Simulation summary

| Compound | System | Functional | Remark | Adsorption energy of the reacted state relative to the gas-phase molecule (negative if exothermic) [eV] |
|---|---|---|---|---|
| ZnEt2 adsorbed on bare amorphous HfO2 | coverage 0.84 per nm², reacted: split into ZnC2H5 (on O) and C2H5 (on Hf), 1 Zn-C bond opened | HSE06-D3//r2SCAN+rVV10 | not checked against measurements; one small patch, and a learned potential made the glass; other products may be lower | -2.32 |
| O₃/β-Si₃N₄(10-10) adsorption system with site densities of 4.5 per nm² for NH₂ and 4.5 per nm² for NH | coverage 0.76 per nm², reacted: split into NOH2 (with NH2 from the surface, unbound) and O2 (on Si), 1 O-O bond opened | RPBE-D3//r2SCAN+rVV10 | not checked against measurements; other products may be lower | -1.16 |
| HBr adsorbed on bare GaP(110) | coverage 0.80 per nm², reacted: split into Br (on Ga) and H (on P), 1 Br-H bond opened | rev-vdW-DF2//r2SCAN+rVV10 | the same calculation in r2SCAN+rVV10 missed its lab check; other products may be lower | -1.55 |
| ZnEt2 adsorbed on bare diamond(100), with symmetric dimers (2×1) | coverage 0.99 per nm², reacted: split into ZnC2H5 (on C) and C2H5 (on C), 1 Zn-C bond opened | HSE06-D3//r2SCAN+rVV10 | the same calculation in r2SCAN+rVV10 missed its lab check; other products may be lower | -4.30 |
| GaMe3 adsorbed on GaN(0001), with three F for every four top Ga atoms | coverage 0.95 per nm², reacted: split into GaC2H6 (on F and Ga) and CH3 (on Ga), 1 Ga-C bond opened | RPBE-D3//r2SCAN+rVV10 | not checked against measurements; the slab has an unscreened polarization field; other products may be lower | -2.93 |
| F₂ adsorbate on Si(111) with a complete Si–CH₃ termination layer | coverage 0.87 per nm², reacted: split into CH3F (with CH3 from the surface, unbound) and F (on Si), 1 F-F bond opened | rev-vdW-DF2//r2SCAN+rVV10 | not checked against measurements | -5.85 |
| Si₂H₆ adsorbed on Ge(100)-(2×1) with one OH and one H per dimer, all OH on the same side of the row | coverage 0.78 per nm², reacted: split into SiOH3 (with OH from the surface, on Ge) and SiH4 (unbound), 1 Si-H and 1 Si-Si bonds opened and 1 Si-H bond formed | rev-vdW-DF2//r2SCAN+rVV10 | not checked against measurements; other products may be lower | -1.37 |
| adsorbed atomic nitrogen on (0001)-oriented Co bearing a complete hydrogen adlayer in fcc hollows | coverage 1.19 per nm², reacted: NH (with H from the surface, on Co) | rev-vdW-DF2 | not checked against measurements; other products may be lower | -5.33 |
| BCl₃ on unterminated 4H-SiC(11-20) | coverage 0.93 per nm², reacted: split into BCl2 (on C and Si) and Cl (on Si), 1 B-Cl bond opened | r2SCAN+rVV10 | this method missed its lab check; other products may be lower | -3.41 |
| ZnEt2/Nb(110) adsorption system with no coadsorbates | coverage 0.81 per nm², reacted: split into ZnC2H5 (on Nb) and C2H5 (on Nb), 1 Zn-C bond opened | r2SCAN+rVV10 | this method missed its lab check; other products may be lower | -2.87 |
| GaMe3 adsorbed on bare Ni(100) | coverage 1.04 per nm², reacted: split into GaCH3 (on Ni) and 2 × CH3 (on Ni), 2 Ga-C bonds opened | rev-vdW-DF2 | the same calculation in r2SCAN+rVV10 missed its lab check; other products may be lower | -2.51 |
| SiMe2(NMe2)2 adsorbed on bare TiN(111), ending in Ti | coverage 1.08 per nm², reacted: split into SiC4H10N (on Ti), 2 × H (on Ti) and C2H6N (on Ti), 1 Si-N and 2 C-H bonds opened | r2SCAN+rVV10 | this method missed its lab check; the slab's magnetism is unchecked; the slab's magnetism is probably much exaggerated; other products may be lower | -6.08 |
| MoCl5 adsorbed on bare AlN(10-10) | coverage 1.08 per nm², reacted: split into MoCl4 (on Al and N) and Cl (on Al), 1 Mo-Cl bond opened | ωB97M-V//r2SCAN+rVV10 | not checked against measurements; other products may be lower | -7.05 |
| MoO2Cl2 adsorbed on fluorinated rutile GeO2(110), with 5.6 terminal F and 5.6 bridging F per nm² | coverage 0.93 per nm², reacted: MoO2FCl2 (with F from the surface, on Ge) | rev-vdW-DF2//r2SCAN+rVV10 | not checked against measurements; depends on the slab's thickness; other products may be lower | -0.44 |
| CF2 adsorbed on bare Re(0001) | coverage 0.95 per nm², reacted: split into CF (on Re) and F (on Re), 1 C-F bond opened | rev-vdW-DF2 | the same calculation in r2SCAN+rVV10 missed its lab check; other products may be lower | -3.86 |
| adsorption system of ClF₃ on hydroxylated In₂O₃(111) (bixbyite), 3.4 bridging OH nm^-2 | coverage 0.56 per nm², reacted: split into OFCl (with O from the surface, unbound) and 2 × F (on In), 2 Cl-F bonds opened | HSE06-D3//r2SCAN+rVV10 | not checked against measurements; other products may be lower | -3.07 |